First-principles data

formula  case  method  in-plane ⟨Y2D⟩ [N/m]
Nb1 S1 Se1  sheet  PET-OMAD-S (machine-learned potential)  61.99